Simulation summary

We ran HSE06 on Mn$_2$W [C2/m] and found that its electronic density of states near the Fermi level (within about 0.2 eV) is 0.353 states/eV per atom, its DOS spin polarization near E$_F$ is 8.80 % and its largest atomic spin magnetic moment is 4.168 Bohr magnetons.
When SrGeTe$_2$ [R-3m] (in the unit cell of CaGeTe$_2$) is calculated with r2SCAN, the mean NN distance is 3.051 Å and the mean bond length between the Sr site and its 6 nearest neighbours is 3.232 Å.
We ran LDA on C15 TiCo2 [Fd-3m] and found that its frequency of the lowest Γ-point optical mode (negative values denote imaginary frequencies) is -62.82 cm-1.
We ran HSE06 on theta-TaN [P-6m2] and found that its electronic density of states near the Fermi level (within about 0.4 eV) is 0.024 states/eV per atom and its highest zone-center phonon frequency of the computed cell is 610.0 cm-1.
When Ti$_6$ZnAs$_2$ [P-62m] is calculated with LDA, the electronic density of states near the Fermi level (within about 0.2 eV) is 0.686 states/eV per atom.
We ran WC on MgZnSSe [P4/mmm] (remark: without LO-TO splitting) and found that its top zone-centre optical mode is 275 cm-1.
We ran HSE06 on PbZnSeTe [P3m1] and found that its calculated band gap is 0.6 eV.
When Na$_2$NiBr$_5$ [I4mm] is calculated with r2SCAN (remark: doubtful: it relaxed to a cell whose proportions differ from the given one's by over 8%; without LO-TO splitting), the top zone-centre optical mode is 278 cm-1.
When CoSi [Pnma] ((001)-plane biaxial strain: +1.2%) is calculated with r2SCAN, the unit-cell parameter a is 5.313 Å, the lattice constant b is 2.928 Å, the unit-cell edge length c is 5.923 Å, the mass per unit volume is 6.274 g/cc, the mean NN distance is 2.275 Å and the shortest bond length from Co to its first coordination sphere is 2.275 Å. As measured, unstrained CoSi (cubic, P213) has a density of 6.6 g/cm³.
When HfTaNbRu$_3$ [P4mm] is calculated with HSE12, the electronic density of states near the Fermi level (within about 0.2 eV) is 0.655 states/eV per atom.
We ran r2SCAN on Sc2CH2 [P-3m1] (+1% biaxial strain in the (0001) plane, other dimensions held) and found that its frequency of the lowest Γ-point optical mode (negative values denote imaginary frequencies) is 209.1 cm-1.
When WNb$_2$Mo$_3$ [P4/mmm] is calculated with r2SCAN, the ρ$_{ab}$ (phonon-limited, 300 K) is 4.587 μΩ-cm, the ρ$_c$ (phonon-limited, 300 K) is 5.860 μΩ-cm, the λ$_e$-ph is 0.258 and the electron mean free path at 300 K is 17.36 nm.
We ran TM on MnFeNiGa [F-43m] and found that its heat of formation is -0.3 eV/atom.
We ran r2SCAN on SnGe$_8$C$_3$ [Pmm2] and found that its average volume per atom is 18 A^3/atom.
When SnGe$_5$ [P6$_3$mc] is calculated with HSEsol, the calculated band gap is 0.0 eV.
We ran PET-MAD-S 1.6 (machine-learned potential) on SrLaCuIn [F-43m] (remark: without LO-TO splitting) and found that its top zone-centre optical mode is 131 cm-1.
When Zn4SeS3F4 [P1] is calculated with PET-MAD-S 1.6+D3(BJ) (machine-learned potential), the compression modulus is 19 GPa.
We ran PET-OMAD-S (machine-learned potential) on Pd$_2$RhAl$_3$ [P-3m1] and found that its average volume per atom is 14 A^3/atom.
When Fr$_2$RbH$_3$ [I4/mmm] ((100)-plane biaxial strain: -1%) is calculated with SG4, the frequency of the lowest Γ-point optical mode (negative values denote imaginary frequencies) is 24.11 cm-1.
We ran r2SCAN+rVV10 on PtTa2S3Se3 [P3m1] and found that its heat of formation is -0.9 eV/atom.
When Cd$_4$ZnSeTe$_4$ [I-4m2] ((001)-plane biaxial strain: -2.25%) is calculated with HSE06, the frequency of the lowest Γ-point optical mode (negative values denote imaginary frequencies) is 30.18 cm-1.
When WPt$_2$In [P4/mmm] is calculated with r2SCAN, the ρ × λ parallel to the c axis is 10.74 10⁻¹⁶ Ω m².
When Ca$_5$STe$_4$ [I-4m2] is calculated with r2SCAN, the calculated minimum direct band gap is 3.264 eV.
When ZrInZn$_2$ [P4/mmm] is calculated with r2SCAN, the ρ × λ parallel to the c axis is 14.10 10⁻¹⁶ Ω m².
We ran SevenNet-l3i5 (machine-learned potential) on MgFe2SiP [I4mm] and found that its c$_{44}$ is 39.55 GPa, its VRH Poisson's ratio is 0.364, its longitudinal sound velocity v$_l$ (polycrystalline) is 6.803 km/s, its shear sound speed (polycrystalline) is 3.143 km/s and its θ$_D$ from the mean sound velocity is 441.7 K.
When Sc$_6$Co$_3$RuNi$_2$ [I4mm] is calculated with PBEsol+SOC, the calculated band gap is 0.0 eV.
We ran PET-MAD-S 1.6 (machine-learned potential) on BeZn$_4$Te$_5$ [I-4m2] and found that its c$_{44}$ is 34.89 GPa, its VRH Poisson's ratio is 0.273, its longitudinal sound velocity v$_l$ (polycrystalline) is 3.893 km/s, its shear sound speed (polycrystalline) is 2.176 km/s and its θ$_D$ from the mean sound velocity is 239.4 K.
We ran WC on Ca$_2$AuAg [P4/mmm] and found that its electronic density of states near the Fermi level (within about 0.2 eV) is 0.711 states/eV per atom and its mean magnitude of the group velocity on the Fermi surface is 6.086 10⁵ m/s.
We ran HISS on Li$_6$ZrSn [Amm2] and found that its calculated band gap is 0.0 eV.
We ran PBEsol on Ca$_3$STe$_2$ [I4/mmm] (remark: without LO-TO splitting) and found that its top zone-centre optical mode is 250 cm-1.
We ran SevenNet-l3i5 (machine-learned potential) on CaGaH$_5$ [P2$_1$] ((001)-plane biaxial strain: +3%, cell clamped out of plane) (remark: doubtful: it relaxed to a cell whose proportions differ from the given one's by over 8%) and found that its direction-averaged in-plane stress σ$_{ip}$ (positive for tension) is 2.232 GPa.
We ran PBEsol on Mg$_3$ZnGe$_2$O$_8$ [R-3m] (remark: without LO-TO splitting) and found that its top zone-centre optical mode is 741 cm-1.